Calculated properties

ScNiCoIn (F-43m), with the lattice vectors of ScIrCoIn by PBEsol+DMFT -> calculated band gap 0.00 eV
InAl2As2P (Pm) by SevenNet-0+D3(BJ) (machine-learned potential) (remark: without LO-TO splitting) -> top zone-centre optical mode 416 cm⁻¹
NbRhSb (F-43m) by DFT (r2SCAN) -> V/N 19.7 Å^3/atom
ordered Sn0.5Ge0.5S0.25Se0.5Te0.25 (Pmm2) by DFT-PBEsol -> min. optical phonon freq. at Γ (imag. as negative) -130.1 cm⁻¹